Computed values

formula & space group & case & method & calculated electronic band gap [eV] \\
\hline
tetragonal ZrTi2AgN & P4/mmm, no. 123 & under uniaxial strain of +2% in the [110] direction, other dimensions fixed & MGGAC & 0.0 \\